Calculated properties

| crystal | symmetry | system | expt. | method | remark | result |
|---|---|---|---|---|---|---|
| Mo4SSeTe6 | P3m1 | - | - | rev-vdW-DF2 | - | cell volume per atom 23.7 Å^3/atom |
| B1 zirconium carbide | - | - | formation enthalpy = -196.6 kJ/mol, or -1.019 eV/atom (B1, 298 K) | LDA | - | ΔH<sub>f</sub> -0.96 eV per atom |
| disilicon dinitride oxide | Cmc2<sub>1</sub> | uniaxial [010] strain of -2.4% | - | PBE0@PBE | - | theoretical band gap 7.19 eV |
| PbFCl-type zirconium oxysulfide | - | - | - | PBEsol | - | theoretical lowest direct band-gap energy E<sub>dir</sub> 0.595 eV |
| ordered Hg<sub>0.5</sub>Zn<sub>0.5</sub>Se | P3m1 | - | - | PBEsol | without LO-TO splitting | top zone-centre optical mode 208 cm-1 |
| NaKO | F-43m | - | - | HSE06@PBE | - | theoretical lowest direct band-gap energy E<sub>dir</sub> 3.349 eV |
| boron nitride | P-6m2 | +1% biaxial strain parallel to (0001) | - | r2SCAN+rVV10 | doubtful | directionally averaged hole effective mass (harmonic mean) 0.949 m₀ |
| In<sub>3</sub>GaSe<sub>2</sub>S<sub>2</sub> | P3m1 | at a pressure of 3 GPa | - | PBE+D3(BJ) | - | dilatation ΔV/V -7.668 % |